Relaxed structures from a DFT study of an adlayer of Cp on Al-terminated D023-ZrAl3(110)

They can include metastable forms and reference structures, such as a clean host or a free molecule. Learned potentials proposed many of the starting structures, and made any amorphous part.

A slab (Al66C30H30Zr18), relaxed in rev-vdW-DF2 with the first 48 atoms held:
144
Lattice="12.1265 0 0 -0.2084 12.1247 0 0 0 27.5" pbc="T T F"
Al 6.063 0 6
Al 0.993 1.01 6
Al 8.05 2.021 6
Al 2.979 3.031 6
Al 10.036 4.042 6
Al 4.966 5.052 6
Al -0.104 6.062 6
Al 6.952 7.073 6
Al 1.882 8.083 6
Al 8.938 9.094 6
Al 3.869 10.104 6
Al 10.925 11.114 6
Al 3.529 0.505 7.417
Zr 10.662 1.439 7.417
Zr 5.437 2.602 7.417
Al 0.444 3.537 7.417
Al 7.502 4.546 7.417
Zr 2.508 5.481 7.417
Zr 9.41 6.644 7.417
Al 4.416 7.579 7.417
Al 11.474 8.588 7.417
Zr 6.481 9.523 7.417
Zr 1.256 10.685 7.417
Al 8.389 11.62 7.417
Al 6.063 0 8.834
Al 0.993 1.01 8.834
Al 8.05 2.021 8.834
Al 2.979 3.031 8.834
Al 10.036 4.042 8.834
Al 4.966 5.052 8.834
Al -0.104 6.062 8.834
Al 6.952 7.073 8.834
Al 1.882 8.083 8.834
Al 8.938 9.094 8.834
Al 3.869 10.104 8.834
Al 10.925 11.114 8.834
Zr 3.451 0.581 10.25
Al 10.584 1.516 10.25
Al 5.515 2.525 10.25
Zr 0.522 3.46 10.25
Zr 7.423 4.623 10.25
Al 2.43 5.558 10.25
Al 9.488 6.567 10.25
Zr 4.495 7.502 10.25
Zr 11.396 8.665 10.25
Al 6.403 9.599 10.25
Al 1.334 10.608 10.25
Zr 8.467 11.543 10.25
Al 6.075 0.006 11.588
Al 8.045 2.009 11.626
Al 10.049 4.047 11.591
Al 12.018 6.049 11.625
Al 1.894 8.088 11.59
Al 3.865 10.091 11.627
Al 0.993 1.024 11.701
Al 2.97 3.031 11.695
Al 4.966 5.066 11.7
Al 6.943 7.073 11.696
Al 8.939 9.107 11.702
Al 10.916 11.114 11.695
Zr 10.648 1.45 13.028
Zr 5.431 2.614 13.004
Zr 2.495 5.492 13.025
Zr 9.405 6.652 13.005
Zr 6.469 9.534 13.027
Zr 1.253 10.694 13.004
Al 0.507 3.475 13.334
Al 4.479 7.521 13.333
Al 11.389 8.664 13.349
Al 8.454 11.558 13.347
Al 3.441 0.586 13.355
Al 7.411 4.627 13.359
Al 6.052 0.053 14.306
Al 10.022 4.092 14.311
Al 1.873 8.136 14.311
Al 8.026 2.066 14.401
Al 12.002 6.105 14.398
Al 3.848 10.153 14.404
Al 0.916 0.991 14.615
Al 2.995 3.058 14.585
Al 4.886 5.038 14.618
Al 6.968 7.101 14.589
Al 8.864 9.073 14.619
Al 10.947 11.135 14.582
H 3.74 7.365 16.037
H 11.803 3.275 16.063
H 7.521 11.363 16.114
H 3.774 1.417 16.296
H 7.749 5.455 16.304
H 11.714 9.41 16.264
C 7.304 0.194 16.404
C 11.359 4.214 16.378
C 3.257 8.277 16.37
C 8.062 1.428 16.521
C -0.044 5.463 16.514
H 1.049 5.48 16.545
C 3.927 9.551 16.537
H 9.155 1.419 16.558
C 2.838 1.892 16.592
C 6.819 5.94 16.602
H 5.017 9.615 16.587
C 10.798 9.912 16.573
H 1.587 0.055 16.676
C 1.58 1.151 16.726
H 5.544 4.118 16.683
C 5.55 5.213 16.731
H 9.489 8.121 16.707
C 9.518 9.216 16.729
C 6.065 0.384 17.038
C 10.11 4.363 17.003
C 1.989 8.366 16.971
H 9.374 3.575 17.118
H 1.286 7.546 17.069
H 5.091 11.75 17.155
C 7.239 2.32 17.291
C 11.235 6.325 17.292
C 3.031 10.365 17.316
C 2.746 3.019 17.442
C 10.743 11.07 17.383
C 6.74 7.064 17.458
C 1.859 9.66 17.548
H 11.549 11.785 17.502
C 6.028 1.7 17.57
H 7.503 3.328 17.604
H 3.524 3.762 17.579
C 10.039 5.671 17.556
H 11.477 7.334 17.62
H 7.527 7.795 17.602
C 0.799 1.87 17.682
C 4.777 5.94 17.688
C 8.76 9.991 17.662
H 3.228 11.374 17.671
H 11.922 1.61 18.016
H 3.768 5.696 18.016
H 7.751 9.771 18.008
C 9.492 11.119 18.03
H 5.199 2.138 18.12
C 1.495 3.008 18.088
H 9.196 6.08 18.108
C 5.488 7.066 18.101
H 0.993 10.025 18.094
H 9.141 11.917 18.682
H 1.118 3.775 18.763
H 5.12 7.835 18.778

A slab (Al66C35H35Zr18), relaxed in rev-vdW-DF2 with the first 48 atoms held:
154
Lattice="12.1265 0 0 -0.2084 12.1247 0 0 0 27.5" pbc="T T F"
Al 6.063 0 6
Al 0.993 1.01 6
Al 8.05 2.021 6
Al 2.979 3.031 6
Al 10.036 4.042 6
Al 4.966 5.052 6
Al -0.104 6.062 6
Al 6.952 7.073 6
Al 1.882 8.083 6
Al 8.938 9.094 6
Al 3.869 10.104 6
Al 10.925 11.114 6
Al 3.529 0.505 7.417
Zr 10.662 1.439 7.417
Zr 5.437 2.602 7.417
Al 0.444 3.537 7.417
Al 7.502 4.546 7.417
Zr 2.508 5.481 7.417
Zr 9.41 6.644 7.417
Al 4.416 7.579 7.417
Al 11.474 8.588 7.417
Zr 6.481 9.523 7.417
Zr 1.256 10.685 7.417
Al 8.389 11.62 7.417
Al 6.063 0 8.834
Al 0.993 1.01 8.834
Al 8.05 2.021 8.834
Al 2.979 3.031 8.834
Al 10.036 4.042 8.834
Al 4.966 5.052 8.834
Al -0.104 6.062 8.834
Al 6.952 7.073 8.834
Al 1.882 8.083 8.834
Al 8.938 9.094 8.834
Al 3.869 10.104 8.834
Al 10.925 11.114 8.834
Zr 3.451 0.581 10.25
Al 10.584 1.516 10.25
Al 5.515 2.525 10.25
Zr 0.522 3.46 10.25
Zr 7.423 4.623 10.25
Al 2.43 5.558 10.25
Al 9.488 6.567 10.25
Zr 4.495 7.502 10.25
Zr 11.396 8.665 10.25
Al 6.403 9.599 10.25
Al 1.334 10.608 10.25
Zr 8.467 11.543 10.25
Al 10.033 4.029 11.545
Al 8.062 2.018 11.558
Al 1.895 8.069 11.586
Al 3.886 10.088 11.593
Al 5.866 12.099 11.644
Al 0.993 1.029 11.721
Al 2.951 3.04 11.702
Al 4.955 5.067 11.71
Al -0.092 6.05 11.653
Al 6.943 7.095 11.679
Al 8.944 9.126 11.706
Al 10.915 11.121 11.713
Zr 5.425 2.569 12.988
Zr 9.42 6.662 12.982
Zr 1.267 10.683 12.989
Zr 10.64 1.461 13.064
Zr 2.496 5.487 13.135
Zr 6.503 9.517 13.118
Al 7.519 4.519 13.246
Al 4.494 7.501 13.28
Al 11.524 8.582 13.324
Al 3.535 0.462 13.376
Al 0.508 3.469 13.359
Al 8.468 11.551 13.417
Al 7.941 2.043 14.21
Al 10.068 4.166 14.177
Al 1.949 8.13 14.323
Al 3.884 10.065 14.358
Al 6.083 0.076 14.521
Al 3.067 2.919 14.519
Al 5.103 4.868 14.531
Al 7.067 6.886 14.465
Al 11.991 6.167 14.564
Al 9.105 8.974 14.565
Al 11.022 11.028 14.594
Al 1.041 0.87 14.685
H 2.258 5.794 15.319
H 10.529 1.525 15.367
C 9.816 2.295 15.736
C 2.956 5.006 15.739
H 6.803 10.167 15.812
H 5.355 8.003 16.115
C 7.199 9.209 16.138
H 1.202 9.143 16.232
C 8.518 2.013 16.285
C 10.227 3.56 16.269
H 11.262 3.889 16.266
H 10.557 6.067 16.321
C 6.426 8.017 16.274
H 8.09 1.013 16.387
H 1.407 3.529 16.371
C 4.173 5.398 16.437
H 4.536 6.42 16.411
C 2.242 8.823 16.376
H 2.973 10.936 16.402
H 5.128 11.196 16.44
C 2.432 3.874 16.474
C 3.261 9.885 16.532
H 11.218 8.585 16.585
H 4.259 1.494 16.675
C 11.565 6.356 16.677
C 5.717 12.098 16.664
C 0.348 0.924 16.796
H 0.134 1.996 16.838
C 8.45 8.991 16.795
H 10.317 0.194 16.853
C 7.211 7.075 17.013
C 11.167 12.088 16.959
C 8.155 3.114 17.118
C 9.189 4.032 17.128
H 9.171 9.767 17.051
C 5.094 1.05 17.212
C 11.532 7.735 17.189
H 6.897 6.072 17.3
C 8.431 7.679 17.335
C 2.549 7.825 17.343
C 1.459 0.357 17.522
H 2.009 6.892 17.48
H 2.443 0.811 17.624
C 3.276 3.636 17.593
C 4.329 4.538 17.564
C 4.077 9.487 17.628
H 7.214 3.181 17.658
H 9.226 4.956 17.699
C 11.648 11.021 17.723
H 7.467 11.066 17.722
C 6.712 11.844 17.727
C 12.012 5.565 17.846
H -0.002 4.486 17.897
H 9.237 7.24 17.915
C 0.88 11.249 18.047
C 3.665 8.226 18.083
H 4.892 10.063 18.063
H 11.054 10.173 18.053
H 3.11 2.868 18.346
H 5.136 4.6 18.293
C 5.565 1.411 18.449
C 11.914 7.753 18.504
H 1.528 10.569 18.598
C 6.694 0.579 18.77
C 0.084 6.402 18.911
H 4.146 7.65 18.873
H 5.17 2.195 19.094
H -0.11 8.625 19.147
H 7.278 0.634 19.688
H 0.421 6.101 19.902

A slab (Al66C35H35Zr18), relaxed in rev-vdW-DF2 with the first 48 atoms held:
154
Lattice="12.1265 0 0 -0.2084 12.1247 0 0 0 27.5" pbc="T T F"
Al 6.063 0 6
Al 0.993 1.01 6
Al 8.05 2.021 6
Al 2.979 3.031 6
Al 10.036 4.042 6
Al 4.966 5.052 6
Al -0.104 6.062 6
Al 6.952 7.073 6
Al 1.882 8.083 6
Al 8.938 9.094 6
Al 3.869 10.104 6
Al 10.925 11.114 6
Al 3.529 0.505 7.417
Zr 10.662 1.439 7.417
Zr 5.437 2.602 7.417
Al 0.444 3.537 7.417
Al 7.502 4.546 7.417
Zr 2.508 5.481 7.417
Zr 9.41 6.644 7.417
Al 4.416 7.579 7.417
Al 11.474 8.588 7.417
Zr 6.481 9.523 7.417
Zr 1.256 10.685 7.417
Al 8.389 11.62 7.417
Al 6.063 0 8.834
Al 0.993 1.01 8.834
Al 8.05 2.021 8.834
Al 2.979 3.031 8.834
Al 10.036 4.042 8.834
Al 4.966 5.052 8.834
Al -0.104 6.062 8.834
Al 6.952 7.073 8.834
Al 1.882 8.083 8.834
Al 8.938 9.094 8.834
Al 3.869 10.104 8.834
Al 10.925 11.114 8.834
Zr 3.451 0.581 10.25
Al 10.584 1.516 10.25
Al 5.515 2.525 10.25
Zr 0.522 3.46 10.25
Zr 7.423 4.623 10.25
Al 2.43 5.558 10.25
Al 9.488 6.567 10.25
Zr 4.495 7.502 10.25
Zr 11.396 8.665 10.25
Al 6.403 9.599 10.25
Al 1.334 10.608 10.25
Zr 8.467 11.543 10.25
Al 8.07 2.018 11.586
Al 10.04 4.018 11.584
Al -0.086 6.051 11.633
Al 1.9 8.068 11.582
Al 3.888 10.087 11.589
Al 5.868 12.107 11.649
Al 0.99 1.02 11.687
Al 2.957 3.032 11.707
Al 4.955 5.063 11.708
Al 6.937 7.082 11.71
Al 8.936 9.11 11.706
Al 10.912 11.12 11.683
Zr 5.456 2.579 12.993
Zr 9.434 6.609 12.986
Zr 1.262 10.677 12.975
Zr 10.68 1.423 13.078
Zr 2.494 5.483 13.121
Zr 6.473 9.539 13.119
Al 7.525 4.514 13.234
Al 3.623 0.417 13.301
Al 0.471 3.492 13.335
Al 4.516 7.474 13.335
Al 11.537 8.519 13.277
Al 8.438 11.582 13.341
Al 8.047 2.069 14.345
Al 1.943 8.104 14.324
Al 9.989 4.057 14.353
Al 3.846 10.04 14.363
Al 1.16 0.878 14.515
Al 3.083 2.884 14.492
Al 11.99 6.082 14.507
Al 7.117 6.934 14.546
Al 9.074 8.948 14.49
Al 11.039 10.95 14.5
Al 6.108 0.157 14.577
Al 5.085 4.864 14.559
H 6.242 9.83 15.232
H 2.189 5.761 15.266
C 2.862 4.936 15.675
C 7.016 9.112 15.661
H 11.47 2.255 16.103
H 9.723 0.23 16.236
H 1.244 3.5 16.2
H 10.624 5.857 16.18
H 1.099 9.118 16.221
H 8.533 10.619 16.275
C 10.789 0.145 16.413
C 11.719 1.231 16.359
C 2.272 3.812 16.37
C 4.048 5.295 16.446
H 5.5 7.665 16.359
C 6.548 7.949 16.404
C 2.142 8.817 16.386
C 8.171 9.602 16.392
H 2.927 10.921 16.401
C 8.435 2.628 16.479
H 4.412 6.32 16.458
H 10.982 8.416 16.484
C 3.18 9.862 16.524
H 5.451 11.024 16.476
C 9.411 3.731 16.57
C 11.569 6.247 16.593
H 3.802 0.819 16.749
C 5.692 12.075 16.695
H 8.68 1.608 16.77
H 6.226 2.625 16.788
C 7.162 3.179 16.769
C 0.815 0.773 16.939
H 10.429 3.583 16.932
C 7.31 4.554 17.016
C 8.667 4.878 16.954
C 11.239 11.171 17.043
C 11.355 7.605 17.106
H 1.681 1.388 17.167
H 6.514 5.251 17.244
H 9.076 5.861 17.177
C 4.751 0.674 17.265
C 2.458 7.803 17.329
H 10.774 10.23 17.321
C 0.421 11.564 17.363
C 3.039 3.553 17.538
H 1.898 6.883 17.477
C 4.105 4.434 17.584
C 7.365 7.813 17.57
C 8.339 8.796 17.559
C 4.03 9.431 17.582
H 7.686 11.664 17.739
C 6.924 0.026 17.757
H 0.091 4.417 17.799
C 12.015 5.485 17.768
H 1.162 10.952 17.872
C 3.611 8.172 18.031
H 4.867 9.988 18
H 2.811 2.795 18.285
H 9.105 8.929 18.319
H 4.857 4.463 18.37
H 7.239 7.065 18.351
C 11.678 7.649 18.437
C 5.082 1.139 18.513
C 6.428 0.733 18.819
H 4.105 7.576 18.799
C -0.047 6.326 18.851
H 11.662 8.529 19.083
H 4.449 1.722 19.18
H 6.96 0.956 19.743
H 0.262 6.048 19.858

A slab (Al66C35H35Zr18), relaxed in rev-vdW-DF2 with the first 48 atoms held:
154
Lattice="12.1265 0 0 -0.2084 12.1247 0 0 0 27.5" pbc="T T F"
Al 6.063 0 6
Al 0.993 1.01 6
Al 8.05 2.021 6
Al 2.979 3.031 6
Al 10.036 4.042 6
Al 4.966 5.052 6
Al -0.104 6.062 6
Al 6.952 7.073 6
Al 1.882 8.083 6
Al 8.938 9.094 6
Al 3.869 10.104 6
Al 10.925 11.114 6
Al 3.529 0.505 7.417
Zr 10.662 1.439 7.417
Zr 5.437 2.602 7.417
Al 0.444 3.537 7.417
Al 7.502 4.546 7.417
Zr 2.508 5.481 7.417
Zr 9.41 6.644 7.417
Al 4.416 7.579 7.417
Al 11.474 8.588 7.417
Zr 6.481 9.523 7.417
Zr 1.256 10.685 7.417
Al 8.389 11.62 7.417
Al 6.063 0 8.834
Al 0.993 1.01 8.834
Al 8.05 2.021 8.834
Al 2.979 3.031 8.834
Al 10.036 4.042 8.834
Al 4.966 5.052 8.834
Al -0.104 6.062 8.834
Al 6.952 7.073 8.834
Al 1.882 8.083 8.834
Al 8.938 9.094 8.834
Al 3.869 10.104 8.834
Al 10.925 11.114 8.834
Zr 3.451 0.581 10.25
Al 10.584 1.516 10.25
Al 5.515 2.525 10.25
Zr 0.522 3.46 10.25
Zr 7.423 4.623 10.25
Al 2.43 5.558 10.25
Al 9.488 6.567 10.25
Zr 4.495 7.502 10.25
Zr 11.396 8.665 10.25
Al 6.403 9.599 10.25
Al 1.334 10.608 10.25
Zr 8.467 11.543 10.25
Al -0.097 6.05 11.546
Al 10.055 4.028 11.577
Al 1.885 8.071 11.58
Al 3.889 10.093 11.556
Al 5.869 12.106 11.647
Al 0.99 1.021 11.678
Al 8.079 2.021 11.653
Al 2.974 3.029 11.704
Al 4.974 5.059 11.719
Al 6.943 7.078 11.688
Al 8.924 9.106 11.68
Al 10.899 11.117 11.691
Zr 5.473 2.568 13.028
Zr 1.263 10.69 12.968
Zr 10.682 1.429 13.095
Zr 2.489 5.49 13.087
Zr 9.42 6.628 13.087
Zr 6.46 9.53 13.107
Al 3.604 0.436 13.294
Al 0.52 3.454 13.287
Al 7.543 4.481 13.316
Al 4.486 7.487 13.322
Al 11.501 8.586 13.269
Al 8.381 11.638 13.368
Al -0.07 6.07 14.2
Al 10.089 3.969 14.263
Al 1.908 8.135 14.338
Al 3.825 10.023 14.275
Al 9.052 9.104 14.435
Al 1.155 0.898 14.515
Al 3.093 2.907 14.505
Al 6.971 6.944 14.494
Al 11.042 10.978 14.488
Al 6.04 0.083 14.571
Al 8.075 2.07 14.624
Al 5.064 4.901 14.551
H 2.112 5.778 15.192
H 9.477 6.661 15.385
C 2.837 4.998 15.612
H 6.309 9.705 15.651
C 10.261 5.945 15.752
H 11.165 2.189 16.04
C 7.053 9.007 16.063
H 1.276 3.534 16.219
H 0.888 9.114 16.25
H 9.665 0.032 16.254
C 11.551 1.201 16.28
C 9.929 4.672 16.345
H 4.267 6.518 16.316
H 11.825 7.426 16.334
H 2.816 10.809 16.297
H 4.955 10.961 16.314
C 10.746 0.017 16.367
C 2.3 3.877 16.359
H 8.902 4.298 16.396
C 3.983 5.47 16.379
C 11.496 6.388 16.351
C 1.909 8.757 16.445
C 8.364 9.364 16.528
H 3.729 1.079 16.6
H 6.021 3.429 16.565
C 6.756 7.704 16.584
C 2.979 9.76 16.561
H 8.716 10.391 16.572
C 5.39 11.915 16.643
H 7.36 1.166 16.667
H 5.742 7.331 16.695
C 7.869 2.146 16.751
C 0.685 0.905 16.883
C 11.314 11.147 17.046
H 1.466 1.622 17.121
C 6.923 3.207 17.128
C 4.578 0.71 17.176
C 10.952 4.373 17.294
C 11.879 5.399 17.306
H 10.969 10.154 17.328
C 7.862 7.301 17.397
C 8.824 8.3 17.368
C 0.439 11.697 17.355
C 2.181 7.787 17.462
C 3.063 3.732 17.554
C 4.066 4.688 17.57
C 3.831 9.344 17.604
H 1.594 6.902 17.661
H 7.146 11.014 17.801
C 6.298 11.691 17.791
C 8.822 2.11 17.874
H 10.979 3.492 17.926
H 7.941 6.349 17.919
H 9.782 8.266 17.885
H 1.246 11.192 17.88
H 9.616 1.381 18.006
H 0.626 5.417 17.952
H 4.704 9.877 17.976
C 3.352 8.129 18.131
H 2.876 2.995 18.333
C 7.314 3.765 18.322
H 4.798 4.819 18.363
C 4.891 1.028 18.472
C 8.479 3.066 18.793
C 6.078 0.31 18.855
H 6.816 4.571 18.86
H 3.827 7.548 18.921
H 4.355 1.714 19.124
H 8.996 3.267 19.732
H 6.563 0.372 19.828

A slab (Al66C35H35Zr18), relaxed in rev-vdW-DF2 with the first 48 atoms held:
154
Lattice="12.1265 0 0 -0.2084 12.1247 0 0 0 27.5" pbc="T T F"
Al 6.063 0 6
Al 0.993 1.01 6
Al 8.05 2.021 6
Al 2.979 3.031 6
Al 10.036 4.042 6
Al 4.966 5.052 6
Al -0.104 6.062 6
Al 6.952 7.073 6
Al 1.882 8.083 6
Al 8.938 9.094 6
Al 3.869 10.104 6
Al 10.925 11.114 6
Al 3.529 0.505 7.417
Zr 10.662 1.439 7.417
Zr 5.437 2.602 7.417
Al 0.444 3.537 7.417
Al 7.502 4.546 7.417
Zr 2.508 5.481 7.417
Zr 9.41 6.644 7.417
Al 4.416 7.579 7.417
Al 11.474 8.588 7.417
Zr 6.481 9.523 7.417
Zr 1.256 10.685 7.417
Al 8.389 11.62 7.417
Al 6.063 0 8.834
Al 0.993 1.01 8.834
Al 8.05 2.021 8.834
Al 2.979 3.031 8.834
Al 10.036 4.042 8.834
Al 4.966 5.052 8.834
Al -0.104 6.062 8.834
Al 6.952 7.073 8.834
Al 1.882 8.083 8.834
Al 8.938 9.094 8.834
Al 3.869 10.104 8.834
Al 10.925 11.114 8.834
Zr 3.451 0.581 10.25
Al 10.584 1.516 10.25
Al 5.515 2.525 10.25
Zr 0.522 3.46 10.25
Zr 7.423 4.623 10.25
Al 2.43 5.558 10.25
Al 9.488 6.567 10.25
Zr 4.495 7.502 10.25
Zr 11.396 8.665 10.25
Al 6.403 9.599 10.25
Al 1.334 10.608 10.25
Zr 8.467 11.543 10.25
Al -0.096 6.051 11.549
Al 3.892 10.096 11.531
Al 10.054 4.028 11.569
Al 1.884 8.074 11.601
Al 0.986 1.024 11.683
Al 8.074 2.017 11.651
Al 2.97 3.033 11.714
Al 4.973 5.056 11.709
Al 6.945 7.074 11.683
Al 8.93 9.102 11.681
Al 10.894 11.116 11.702
Al 5.867 12.099 11.656
Zr 5.467 2.564 13.026
Zr 1.266 10.694 12.971
Zr 10.669 1.438 13.1
Zr 2.503 5.509 13.086
Zr 9.414 6.633 13.097
Zr 6.486 9.506 13.109
Al 3.579 0.467 13.299
Al 0.538 3.448 13.304
Al 7.537 4.477 13.305
Al 4.476 7.51 13.292
Al 11.518 8.581 13.274
Al 8.384 11.636 13.375
Al 10.094 3.961 14.237
Al -0.047 6.069 14.207
Al 3.846 10.075 14.191
Al 1.926 8.181 14.394
Al 1.13 0.885 14.526
Al 3.117 2.899 14.536
Al 5.046 4.929 14.516
Al 6.948 6.923 14.498
Al 9.069 9.095 14.457
Al 11.037 10.977 14.513
Al 6.012 0.042 14.586
Al 8.03 2.058 14.605
H 2.247 5.921 15.185
H 9.481 6.614 15.369
C 2.972 5.141 15.607
H 10.567 1.726 15.723
C 10.264 5.893 15.722
C 11.229 0.948 16.13
H 1.345 3.752 16.138
H 5.507 8.706 16.138
H 7.49 10.486 16.102
C 2.398 3.987 16.29
H 8.899 4.245 16.347
C 9.929 4.612 16.297
C 11.489 6.333 16.346
C 6.56 8.463 16.267
H 0.793 9.004 16.322
C 7.628 9.423 16.268
H 2.651 10.802 16.305
C 4.069 5.586 16.445
H 4.467 6.597 16.39
H 11.804 7.376 16.364
H 5.061 10.83 16.39
H 3.663 0.874 16.516
C 1.841 8.698 16.479
H 7.237 1.218 16.63
H 6.062 3.568 16.57
H 9.537 11.479 16.563
C 10.587 11.771 16.553
C 0.407 1.163 16.678
C 7.815 2.156 16.724
C 2.791 9.797 16.703
C 5.405 11.832 16.689
H 0.879 2.136 16.774
C 7.066 7.268 16.882
C 8.758 8.811 16.903
C 4.519 0.595 17.133
C 6.95 3.275 17.124
H 6.488 6.386 17.149
C 10.95 4.292 17.24
H 9.689 9.307 17.168
C 11.867 5.327 17.286
C 8.394 7.507 17.287
C 11.618 11.23 17.387
C 0.748 0.017 17.457
C 3.104 3.807 17.516
C 2.152 7.728 17.509
C 4.109 4.757 17.604
H 1.66 6.775 17.644
C 8.777 2.041 17.832
H 10.979 3.391 17.841
H 9.025 6.798 17.819
C 3.613 9.456 17.773
H 9.518 1.255 17.944
H 0.601 5.349 17.948
H 11.594 10.262 17.888
C 6.282 11.744 17.883
H 7.176 11.133 17.977
H 1.471 12.006 18.004
H 4.4 10.071 18.207
H 2.872 3.049 18.261
C 7.396 3.796 18.315
C 3.227 8.173 18.253
C 4.767 1.014 18.413
H 4.808 4.857 18.431
C 8.517 3.013 18.763
C 5.979 0.399 18.881
H 6.974 4.642 18.859
H 4.163 1.697 19.007
H 3.713 7.628 19.061
H 9.06 3.17 19.695
H 6.425 0.551 19.863
